low-density a-InGaZnO4 (5.53 g/cm³) with interstitial H, sample #6 (168 atoms), Fermi level at the CBM, relative to ½H2; DD-PBE0 (remark: a learned potential made the glass; not checked against measurements); formation energy at the most stable site in charge state +1 -0.37 eV; formation energy at the most stable site in charge state -1 (hydride only at charge -1) 0.10 eV
AlCl3 adsorbed on α-quartz SiO2(0001) with 9.7 geminal silanols per nm², coverage 0.70 per nm², intact; CCSD(T)-corrected RPA+rSE//r2SCAN+rVV10 (remark: not checked against measurements; counts from the monomer, though the vapour can be largely dimers); adsorption energy (negative if bound) -1.55 eV
amorphous HfO2 with 6.7 OH per nm², reaction O-H* + Hf(OtBu)4 → O-Hf(OtBu)3* + tBuOH (Hf(OtBu)4 = tetrakis(tert-butoxo)hafnium) at a full inhibitor layer of acetylacetone (enol) (bound by Hacac + OH* → C5H7O2* + H2O; 3.3 per nm²), less one molecule per cell,, 1.19 nm² cell; optB88-vdW//r2SCAN+rVV10 (remark: not checked against measurements; a surface atom is drawn up, over an unknown barrier; one patch of a glass that a learned potential made); reaction energy from the separated reactants to the adsorbed products 0.23 eV; reaction energy including product desorption, relative to the separated reactants 0.72 eV
Ru(0001)-(2×2) with 0.25 ML of O in hcp sites, C atom (bonded to 2 H and 2 C) of intact adsorbed EtCOOH, adsorption density 0.99 nm⁻²; r2SCAN ΔSCF on r2SCAN+rVV10 geometries (remark: its lab check passed, but had no case like this; the hole is probably overscreened in this small cell); C 1s core-electron binding energy (CEBE) from EF on a scale anchored to one measured line 285.62 eV